First-principles data

According to r2SCAN+SOC, the (110) surface of InAu2Sb (P4/mmm) (11.2 Å film) (remark: doubtful) has a work function φ of 4.46 eV.
At the WC level, the (001) surface of WPt$_2$ (No. 63) (6.8 Å thick film) shows a work function φ of 5.36 eV.
At the DFT (LDA) level, the (110) surface of Y$_5$NiAu$_4$ (No. 123) (7.5 Å thick film) shows a work function φ of 2.90 eV.
According to hybrid DFT (HSE06), the (11-20) surface of Y$_2$TeSe (No. 194) (8.2 Å thick film) has a work function φ of 2.97 eV.
At the DFT (r2SCAN) level, the (110) surface of CrNi$_4$ (No. 87) (3.9 Å thick film) shows a work function φ of 4.64 eV.
According to hybrid DFT (HSE06), the (100) surface of ZrAuCu (I4mm) (8.5 Å film) has a work function φ of 3.86 eV.
At the DFT-PBEsol level, the (110) surface of MgAgCuIn (No. 216) (9.2 Å thick film) (remark: doubtful: the cells may differ in a second way, such as a distortion that only some of them made, so their differences needn't come from the stated change) shows a work function φ of 4.19 eV.
At the DFT (r2SCAN) level, the (11-20) surface of VSnO$_2$ (No. 166) (4.6 Å thick film) shows a work function φ of 3.88 eV.
According to DFT (r2SCAN), the (110) surface of ZrPtZnIn (F-43m) (6.9 Å film) has a work function φ of 4.33 eV.
According to HISS, the (100) surface of SnHgS$_2$ (No. 2) (7.5 Å thick film) (remark: doubtful) has a work function φ of 5.08 eV.
At the HISS level, the (100) surface of SrAg$_4$Ge$_2$ (No. 65) (8.8 Å thick film) shows a work function φ of 3.72 eV.
At the hybrid DFT (HSE06) level, a slab cut parallel to the (0001) plane of CoNi$_3$Cu$_2$ (around 12 Å in thickness) (remark: doubtful: the run may have ended in a false, metastable or unconverged electronic or spin state) shows a work function φ of 5.33 eV.
At the DFT (r2SCAN) level, the (11-20) surface of ScPdGa (No. 187) (8.7 Å thick film) shows a work function φ of 4.29 eV.
According to DFT-PBEsol, the (110) surface of Ti$_3$Al$_7$ (No. 12) (7.5 Å thick film) has a work function φ of 4.11 eV.
At the DFT (r2SCAN) level, the (110) surface of Ti$_5$Pd$_3$ (No. 123) (10.2 Å thick film) shows a work function φ of 4.07 eV.
According to TM, the (10-11) surface of karelianite (divanadium trioxide) (7.9 Å thick film) (remark: doubtful) has a work function φ of 4.01 eV. In the lab, V2O3 (R-3c) shows a work function of 4.9 eV (average for clean surface).
At the vdW-DF-cx level, a slab cut parallel to the (110) plane of MgY$_2$Au (around 8 Å in thickness) shows a work function φ of 3.69 eV.
At the HISS level, the (100) surface of SrNi$_2$P$_2$ (No. 139) (15.6 Å thick film) shows a work function φ of 4.12 eV.
According to vdW-DF-cx, a slab cut parallel to the (110) plane of VRu (around 13 Å in thickness) has a work function φ of 4.80 eV.
According to DFT (LDA), a slab cut parallel to the (010) plane of Pd$_6$Cu$_5$Ge (~13 Å thick, indexed on the ordered crystal's axes) has a work function φ of 5.04 eV.
According to DFT (r2SCAN), a slab cut parallel to the (100) plane of Sc$_2$Ni$_6$Si (~8 Å thick, indexed on the ordered crystal's axes) has a work function φ of 4.00 eV.
According to WC, the (100) surface of Nb$_2$CuSi$_2$ (No. 71) (3.7 Å thick film) has a work function φ of 3.96 eV.
At the HISS+SOC level, the (100) surface of VHfTaC3 (I4mm) (4.7 Å film) shows a work function φ of 4.04 eV.
According to r2SCAN+SOC, the (110) surface of Nb8Au (I4/mmm) (6.8 Å film) has a work function φ of 4.52 eV.
According to DFT (r2SCAN), the (110) surface of MgScAu$_2$ (No. 225) (7.0 Å thick film) has a work function φ of 3.77 eV.
According to hybrid DFT (HSE06), the (110) surface of Ba$_3$Ag$_5$ (No. 63) (8.9 Å thick film) has a work function φ of 2.59 eV.
At the EV93 level, a slab cut parallel to the (001) plane of ScTiIr (~8 Å thick, indexed on the ordered crystal's axes) shows a work function φ of 2.85 eV.
According to DFT-PBEsol, the (11-20) surface of Ti2InN (R-3m) (9.2 Å film) has a work function φ of 3.68 eV.
According to DFT (r2SCAN), the (100) surface of Ti$_2$Se (No. 12) (20.6 Å thick film) has a work function φ of 4.14 eV.
At the SG4 level, the (11-20) surface of La6Co2Pd (P-31m) (13.9 Å film) shows a work function φ of 2.55 eV.
According to vdW-DF-C09, a slab cut parallel to the (110) plane of ScNi (around 9 Å in thickness) has a work function φ of 3.12 eV.
At the DFT (r2SCAN) level, the (001) surface of Pt$_5$Ge$_2$ (No. 15) (11.1 Å thick film) shows a work function φ of 4.82 eV.